Computed values

Task: estimate the RPBE molecular dynamics result for one impact of a neutral 75 eV Ar atom on (100)-oriented Si slab with a 2×1 reconstruction and every dimer atom singly terminated by Br (normal incidence, aimed 0.1 Å from the middle of the widest gap between the top atoms, path passing 1.90 Å from Si 1.2 Å below the top and 0.15 Å from Si 2.5 Å below the top, slab at 0 K) (remark: not checked against measurements; one trajectory, not a mean).
Answer: greatest depth of the Ar (below the host's highest atom, negative above it) 4.05 Å and greatest recoil energy of any of the slab's atoms 61.02 eV

Q: What does r2SCAN molecular dynamics give for one impact of a neutral 35 eV Ar atom on single-layer WSe₂ (incidence along the surface normal, lateral distance 0.51 Å to an Se at the top and 1.48 Å to a W 1.7 Å below the top, slab temperature 0 K) (remark: one trajectory, not a mean)?
A: The greatest depth of the Ar (below the host's highest atom, negative above it) is -1.09 Å, the closest approach of the projectile to any Se atom is 1.50 Å, the closest approach of the projectile to any W atom is 3.00 Å, the greatest recoil energy of any of the slab's Se atoms is 17.53 eV and the greatest recoil energy of any of the slab's W atoms is 8.32 eV.

Q: What does r2SCAN molecular dynamics give for one impact of a neutral 50 eV Ar atom on bare Cu(111) (incident at 75° from the normal, on a line that passes 1.76 Å from Cu at the top and 1.16 Å from Cu at the top, slab at 0 K) (remark: one trajectory, not a mean)?
A: The greatest depth of the Ar (below the host's highest atom, negative above it) is -1.67 Å, the closest approach of the projectile to any Cu atom is 1.75 Å and the greatest recoil energy of any of the slab's Cu atoms is 0.98 eV.

Task: estimate the r2SCAN molecular dynamics result for one impact of a neutral 25 eV Ar atom on bare (0001) surface of α-quartz SiO₂, closed by siloxane bridges (incident along the normal, aimed at a point 0.1 Å from the highest Si atom, on a line that passes 1.57 Å from O at the top and 1.51 Å from O 0.1 Å below the top, slab at 0 K) (remark: one trajectory, not a mean).
Answer: greatest depth of the Ar (below the host's highest atom, negative above it) -0.71 Å, closest approach of the projectile to any O atom 1.94 Å, closest approach of the projectile to any Si atom 1.54 Å, greatest recoil energy of any of the slab's Si atoms 4.13 eV and greatest recoil energy of any of the slab's O atoms 4.64 eV

Task: estimate the r2SCAN molecular dynamics result for one impact of a neutral 25 eV Ar atom on fluorinated monoclinic HfO₂(-111) with 18.3 × 10¹⁴ F atoms/cm² (incident at 30° from the normal, on a line that passes 1.02 Å from F 1.2 Å above the top and 1.97 Å from F 1.0 Å above the top, slab at 0 K) (remark: one trajectory, not a mean).
Answer: greatest depth of the Ar (below the host's highest atom, negative above it) -1.68 Å, closest approach of the projectile to any F atom 1.69 Å, closest approach of the projectile to any Hf atom 2.08 Å and closest approach of the projectile to any O atom 2.81 Å

Q: What does r2SCAN molecular dynamics give for one impact of a neutral 25 eV Ar atom on clean (100)-oriented aluminum surface (0 K slab, normal-incidence trajectory whose line lies 1.06 Å and 1.96 Å from two Al atoms at the top) (remark: one trajectory, not a mean)?
A: The greatest depth of the Ar (below the host's highest atom, negative above it) is 0.73 Å, the closest approach of the projectile to any Al atom is 1.66 Å and the greatest recoil energy of any of the slab's Al atoms is 8.47 eV.